DFT results

Formula  Symmetry  System  Theory  Remark  Result
Co3Al2GeO8  Imm2  -  DFT (PBEsol)  doubtful  D(E) averaged from about 0.4 eV below to about 0.4 eV above EF 0.429 states/eV per atom; spin polarization P close to the Fermi level -4.65 %
GeSi2C2  R3m  -  DFT (PBEsol)  -  D(E) averaged from about 0.4 eV below to about 0.4 eV above EF 0.134 states/eV per atom
ordered Hf0.4Ti0.6N  R-3m  C at the N position (C_N) (next to 3 Hf and 3 Ti), 6.67% C-doped  DFT (PBE)  -  D(E) averaged from about 0.4 eV below to about 0.4 eV above EF 0.372 states/eV per atom
Hf3InN4  Pm-3m  neutral Hf vacancy, 32-atom cell  DFT (PBE)  -  D(E) averaged from about 0.4 eV below to about 0.4 eV above EF 0.190 states/eV per atom
Nb3Al8  C2/m  -  DFT (PBE)  -  D(E) averaged from about 0.4 eV below to about 0.4 eV above EF 0.424 states/eV per atom; GH 85.80 GPa; modulus of elasticity (Hill average) 209.8 GPa
zinc-blende Sn0.5Ge0.5  -  -  r2SCAN meta-GGA  -  D(E) averaged from about 0.4 eV below to about 0.4 eV above EF 0.040 states/eV per atom
RuNiGe4  R-3m  neutral Ru monovacancy (V_Ru), supercell size: 24 atoms  r2SCAN meta-GGA  -  D(E) averaged from about 0.4 eV below to about 0.4 eV above EF 0.431 states/eV per atom
LaRu3SiGe  P6_3/mmc  -  DFT (PBEsol)  -  D(E) averaged from about 0.4 eV below to about 0.4 eV above EF 0.876 states/eV per atom
Hf2Ti2CN  Pm  vanadium at the Hf position (next to 2 C and 1 N), 25% V-doped  DFT (PBEsol)  -  D(E) averaged from about 0.4 eV below to about 0.4 eV above EF 0.535 states/eV per atom
NbWS4  -  2D slab  DFT (PBE)  -  D(E) averaged from about 0.4 eV below to about 0.4 eV above EF 0.437 states/eV per atom
BaAl2  Fd-3m  neutral Ba vacancy, 24-atom cell  r2SCAN meta-GGA  -  D(E) averaged from about 0.4 eV below to about 0.4 eV above EF 0.501 states/eV per atom
CaCuP  P6_3/mmc  neutral P monovacancy (V_P), supercell size: 24 atoms  r2SCAN meta-GGA  -  D(E) averaged from about 0.4 eV below to about 0.4 eV above EF 0.297 states/eV per atom
CoNiAl3  R3m  Zn substituting for Ni, 14.3% Zn  DFT (PBEsol)  -  D(E) averaged from about 0.4 eV below to about 0.4 eV above EF 0.784 states/eV per atom; spin polarization P close to the Fermi level -29.45 %; maximum site-projected spin moment 1.138 Bohr magnetons
IrAl  P3m1  neutral Al vacancy (site 3 of 4), under -3% of biaxial strain in the (0001) plane, 32-atom cell  BLYP  -  D(E) averaged from about 0.4 eV below to about 0.4 eV above EF 0.545 states/eV per atom
Pt3Ni5Si4  P3m1  -  DFT (PBE)  -  D(E) averaged from about 0.4 eV below to about 0.4 eV above EF 0.423 states/eV per atom
WTi3Si3Ge  Pm  neutral Ge antisite on the W site (Ge_W), supercell size: 32 atoms  DFT (PBE)  -  D(E) averaged from about 0.4 eV below to about 0.4 eV above EF 0.575 states/eV per atom
ordered Mg1.5Zn0.5In  P-62m  neutral H interstitial defect (H_i), supercell size: 36 atoms  RPBE  -  D(E) averaged from about 0.4 eV below to about 0.4 eV above EF 0.404 states/eV per atom
Li  R-3m  biaxially strained by +2% in the (111) plane  SCAN  -  D(E) averaged from about 0.4 eV below to about 0.4 eV above EF 0.439 states/eV per atom
Fe2PtNi9  P4/mmm  Cu at the Ni position (Cu_Ni) (site 1 of 4), 11.1% Cu-doped  DFT (PBEsol)  -  D(E) averaged from about 0.4 eV below to about 0.4 eV above EF 1.063 states/eV per atom; spin polarization P close to the Fermi level -49.26 %; net spin magnetic moment per cell 10.25 Bohr magnetons; maximum site-projected spin moment 2.803 Bohr magnetons
HfWO4  Cmmm  -  DFT (PBEsol)  -  D(E) averaged from about 0.4 eV below to about 0.4 eV above EF 0.624 states/eV per atom
MgCNi3  Pm-3m  P at the C position (P_C), 1 of 8 replaced  r2SCAN meta-GGA  -  D(E) averaged from about 0.4 eV below to about 0.4 eV above EF 0.551 states/eV per atom
W3ReS6Se2  Cm  -  DFT (PBE)  doubtful  D(E) averaged from about 0.4 eV below to about 0.4 eV above EF 0.293 states/eV per atom
WN  P6_3/mmc  -  DFT (PBE)  -  D(E) averaged from about 0.4 eV below to about 0.4 eV above EF 0.355 states/eV per atom
Mn3Au3Sn2  Amm2  -  DFT (PBE)  -  D(E) averaged from about 0.4 eV below to about 0.4 eV above EF 0.684 states/eV per atom; spin polarization P close to the Fermi level -44.36 %; maximum site-projected spin moment 3.602 Bohr magnetons
CuSe  P4/nmm  neutral Se monovacancy (V_Se), supercell size: 32 atoms  optB88-vdW  -  D(E) averaged from about 0.4 eV below to about 0.4 eV above EF 0.681 states/eV per atom
IrSn2  Fm-3m  Al at the Sn position (Al_Sn), 1 of 16 replaced  optB88-vdW  -  D(E) averaged from about 0.4 eV below to about 0.4 eV above EF 0.452 states/eV per atom
BaPtSb  P-6m2  -  DFT (PBEsol)  doubtful  D(E) averaged from about 0.4 eV below to about 0.4 eV above EF 0.555 states/eV per atom
TiNbC2  R-3m  B substituting for C, 1 in 14  DFT (PBE)  -  D(E) averaged from about 0.4 eV below to about 0.4 eV above EF 0.315 states/eV per atom
FeCoNi  P3m1  neutral Ni-on-Fe antisite, under +1.5% of biaxial strain in the (0001) plane, 27-atom cell  DFT (PBE)  -  D(E) averaged from about 0.4 eV below to about 0.4 eV above EF 1.205 states/eV per atom; spin polarization P close to the Fermi level -65.97 %; net spin magnetic moment per cell 42.36 Bohr magnetons; maximum site-projected spin moment 2.598 Bohr magnetons
VNbO4  I4_1md  neutral Nb monovacancy (v_Nb), supercell size: 36 atoms  DFT (PBEsol)  -  D(E) averaged from about 0.4 eV below to about 0.4 eV above EF 0.316 states/eV per atom; spin polarization P close to the Fermi level 74.34 %; net spin magnetic moment per cell 7 Bohr magnetons; maximum site-projected spin moment 1.237 Bohr magnetons
rock-salt HfN  Fm-3m  Sn at the Hf position (Sn_Hf), 25% Sn-doped  DFT (PBE)  doubtful  D(E) averaged from about 0.4 eV below to about 0.4 eV above EF 0.338 states/eV per atom
TaMoS4  Pmmn  -  DFT (PBE)  doubtful  D(E) averaged from about 0.4 eV below to about 0.4 eV above EF 0.415 states/eV per atom